Relaxed structures from a DFT study of the reaction O-H* + SiH3(NiPr2) → O-SiH3* + HNiPr2 (first ligand exchange) on hydroxylated wurtzite ZnO(10-10), with 3.0 terminal OH, 3.0 bridging OH and 3.0 H2O per nm²

They can include metastable forms and reference structures, such as a clean host or a free molecule. Learned potentials proposed many of the starting structures, and made any amorphous part.

A slab (C6H49NO80SiZn64), relaxed in r2SCAN+rVV10 with the first 88 atoms held:
201
Lattice="12.9027 0 0 0 10.3924 0 0 0 32.5" pbc="T T F"
H 1.854 4.167 6.003
H 8.318 4.17 6.008
H 1.847 9.373 6
H 8.319 9.37 6.009
H 6.069 4.037 6.57
H 12.515 4.037 6.569
H 6.075 9.238 6.571
H 12.516 9.236 6.568
O 1.286 4.004 6.761
O 5.088 4.026 6.765
O 7.744 4.007 6.762
O 11.533 4.026 6.764
O 1.282 9.206 6.76
O 5.092 9.226 6.764
O 7.748 9.205 6.763
O 11.533 9.224 6.76
H 4.942 3.122 7.176
H 11.389 3.121 7.174
H 4.946 8.321 7.171
H 11.388 8.32 7.169
H 1.544 2.453 7.562
H 7.999 2.456 7.565
H 1.546 7.647 7.561
H 8.002 7.651 7.565
O 4.84 1.925 8.349
O 11.291 1.925 8.347
Zn 1.596 5.087 8.326
Zn 8.048 5.091 8.327
O 4.842 7.121 8.347
O 11.292 7.121 8.347
Zn 1.596 10.286 8.326
Zn 8.048 10.287 8.33
Zn 4.858 0.016 8.388
Zn 11.308 0.016 8.384
O 1.598 1.9 8.387
O 8.049 1.902 8.39
Zn 4.858 5.212 8.388
Zn 11.308 5.212 8.388
O 1.599 7.095 8.386
O 8.051 7.097 8.39
Zn 3.285 2.573 9.286
Zn 6.37 2.577 9.334
Zn 9.738 2.574 9.288
Zn 12.822 2.575 9.333
O 3.223 4.545 9.29
O 9.675 4.546 9.292
Zn 3.287 7.769 9.285
Zn 6.372 7.772 9.333
Zn 9.739 7.77 9.288
Zn 12.823 7.772 9.332
O 3.223 9.742 9.289
O 9.676 9.742 9.292
O 0.008 4.541 9.365
O 6.46 4.542 9.366
O 0.007 9.737 9.365
O 6.46 9.737 9.367
O 3.217 1.942 11.145
O 9.669 1.943 11.146
O 3.217 7.139 11.144
O 9.669 7.139 11.147
O 0 1.941 11.18
O 6.451 1.942 11.182
Zn 0.002 5.164 11.217
Zn 3.221 5.161 11.169
Zn 6.453 5.164 11.218
Zn 9.673 5.161 11.171
O 0 7.138 11.18
O 6.451 7.138 11.181
Zn 0.001 10.359 11.217
Zn 3.221 10.357 11.169
Zn 6.452 10.36 11.218
Zn 9.673 10.357 11.171
Zn 1.617 2.58 12.08
Zn 4.825 2.576 12.082
Zn 8.068 2.58 12.08
Zn 11.278 2.576 12.082
O 1.624 4.546 12.136
O 4.824 4.545 12.131
O 8.075 4.546 12.136
O 11.277 4.545 12.132
Zn 1.617 7.776 12.079
Zn 4.826 7.771 12.081
Zn 8.068 7.777 12.08
Zn 11.279 7.772 12.082
O 1.624 9.742 12.136
O 4.824 9.74 12.131
O 8.075 9.743 12.136
O 11.276 9.74 12.132
O 1.595 1.963 13.953
O 4.84 1.959 13.956
O 8.051 1.963 13.953
O 11.298 1.96 13.958
Zn 1.605 5.188 13.991
Zn 4.838 5.182 13.983
Zn 8.06 5.19 13.987
Zn 11.296 5.185 13.984
O 1.594 7.158 13.952
O 4.839 7.154 13.952
O 8.049 7.159 13.95
O 11.297 7.157 13.958
Zn 1.605 10.386 13.99
Zn 4.837 10.38 13.983
Zn 8.059 10.387 13.988
Zn 11.296 10.379 13.985
Zn -0.001 2.581 14.924
Zn 3.215 2.581 14.88
Zn 6.448 2.579 14.912
Zn 9.671 2.583 14.875
O 0 4.559 14.935
O 3.221 4.553 14.899
O 6.454 4.555 14.92
O 9.674 4.555 14.9
Zn 0 7.775 14.925
Zn 3.214 7.78 14.873
Zn 6.445 7.777 14.907
Zn 9.669 7.781 14.87
O 0.002 9.754 14.936
O 3.219 9.753 14.903
O 6.452 9.754 14.923
O 9.674 9.754 14.902
Zn 9.753 -0.001 16.746
O 3.207 1.954 16.726
O 9.667 1.964 16.726
Zn 3.3 5.191 16.746
Zn 9.75 5.19 16.742
O 3.21 7.156 16.716
O 9.656 7.155 16.718
O 6.447 1.961 16.789
O 12.899 1.965 16.803
Zn 6.381 5.186 16.777
Zn 12.838 5.188 16.798
O 6.441 7.158 16.78
O 12.895 7.164 16.805
Zn 3.296 10.382 16.751
Zn 6.378 10.382 16.782
Zn 12.838 10.383 16.796
Zn 4.813 2.628 17.696
Zn 11.269 2.636 17.706
O 1.62 4.512 17.683
O 4.836 4.535 17.724
O 8.069 4.513 17.685
O 11.278 4.547 17.744
Zn 8.062 7.706 17.742
Zn 4.812 7.825 17.696
Zn 11.257 7.835 17.692
O 1.62 9.703 17.699
O 4.832 9.735 17.733
O 8.07 9.712 17.686
O 11.28 9.743 17.74
Zn 1.625 2.515 17.772
Zn 8.071 2.506 17.753
Zn 1.627 7.695 17.778
H 1.697 5.105 18.492
H 8.108 5.069 18.507
H 1.668 10.25 18.527
H 8.119 10.264 18.511
H 4.733 0.539 18.91
H 11.179 0.544 18.913
H 4.763 5.737 18.906
H 11.132 5.737 18.885
O 1.936 1.429 19.335
O 4.59 1.443 19.322
O 8.381 1.429 19.324
O 11.031 1.445 19.332
O 1.975 6.554 19.282
O 4.603 6.638 19.314
O 8.337 6.625 19.317
O 10.971 6.639 19.304
H 3.608 1.457 19.517
H 10.045 1.457 19.514
H 3.608 6.626 19.48
H 9.983 6.65 19.485
H 0.058 8.478 19.923
H 1.379 1.61 20.097
H 7.801 1.589 20.073
H 1.454 6.672 20.101
H 7.736 6.782 20.05
H 1.3 4.403 20.625
C 0.24 8.922 20.904
H 1.289 9.225 20.961
H 12.523 9.819 20.98
H 12.053 5.597 21.17
H 0.055 3.391 21.381
C 0.737 4.23 21.543
H 11.764 7.599 21.83
C 12.82 5.453 21.938
N 0.723 6.699 21.924
H 3.159 5.69 22.006
C 12.791 7.931 22.01
H 1.443 3.937 22.325
H 2.894 8.063 22.357
Si 2.313 6.729 22.633
H 11.523 4.296 23.227
C 12.119 5.209 23.275
C 12.841 8.612 23.378
H 12.11 9.422 23.423
H 11.448 6.029 23.534
H 0.922 9.05 23.563
H 12.85 5.096 24.08
H 2.346 6.51 24.109
H 12.626 7.91 24.184
